First-principles data

Q: What does GGA-PBEsol give for orthorhombic molybdenum tin sulfide MoSnS4 (space group Cmmm)?
A: The formation energy per atom is -0.32 eV atom⁻¹.

Q: What does rev-vdW-DF2 give for orthorhombic HfSi2O6 (space group C222) (at 4 GPa)?
A: The calculated smallest direct gap is 5.872 eV.

Q: What does PET-OMat-S (machine-learned potential) give for orthorhombic Al4P2AsSb (space group Pmm2) (-1% biaxial strain in the (010) plane)?
A: The lowest optical-branch frequency at the BZ center (negative for an imaginary mode) is 69.55 cm^-1.

Q: What does PET-OMAD-S (machine-learned potential) give for InGa5SbAs5 (space group P3m1)?
A: The bulk modulus B is 58 GPa.

Task: estimate the GGA-PBEsol result for orthorhombic ruthenium diselenide (space group Pnnm) (on the lattice of FeSe2).
Answer: lowest optical-branch frequency at the BZ center (negative for an imaginary mode) 127.1 cm^-1

Q: What does GGA-PBEsol give for δ-tungsten carbide?
A: The formation energy per atom is -0.24 eV atom⁻¹.
Measurements on it find a formation enthalpy of -0.193 eV/atom (298 K).

Q: What does RPBE+D3 give for trigonal PSe (space group P-3m1) (remark: doubtful: it includes the strain energy of another functional's geometry)?
A: The formation energy per atom is 0.09 eV atom⁻¹.

Q: What does GGA-PBE give for HgZnSb (space group P4/nmm) (on the lattice of NaZnSb)?
A: The density of states within about 0.2 eV of the Fermi energy is 0.453 states/eV per atom.

Task: estimate the GGA-PBE result for La4PbSb2 (space group I-42d) (+2.4% biaxial strain in the (001) plane).
Answer: atomic volume 34.5 Å^3/atom

Q: What does GGA-PBEsol give for ZrTiSn2S8 (space group P2/m)?
A: The density of states within about 0.4 eV of the Fermi energy is 0.164 states/eV per atom.

Task: estimate the r2SCAN meta-GGA result for rhombohedral intermetallic RuAu4 (space group R-3m) (+0.75% biaxial strain in the (0001) plane).
Answer: density of states within about 0.2 eV of the Fermi energy 0.502 states/eV per atom, spin polarisation of the electronic states near the Fermi level -23.84 % and maximum spin magnetic moment on a single atom 1.462 μ_B

Q: What does DFT-LDA give for tetragonal Cd2SiGeAs4 (space group I-4) (remark: doubtful: it includes the strain energy of another functional's geometry)?
A: The formation energy per atom is -0.06 eV atom⁻¹.